DFT results

tetragonal Nb5Cu4Si4 [I4/m], elements: metals
functional: LDA
energy of the cheapest swap of two unlike atoms: 1.91 eV

monoclinic FeCr(PO4)2 [P21/m]
functional: r²SCAN+U
largest atomic moment: 3.96 μB
magnetisation: 0.00 T
lead of parallel spins over the best other order: -35 meV per magnetic atom

B2 ruthenium aluminide, (110) surface
functional: the study of adsorption in HSE06 (starting from r²SCAN's structures)
adsorption energy of CO by HSE06: -2.362 eV

alpha-magnesium sesquicarbide
functional: r²SCAN
density: 2.24 g/cm³
energy above competing phases: 59 meV/atom
cohesive energy: 5.19 eV/atom
experimental value: density 2.204 g/cm³ (X-ray)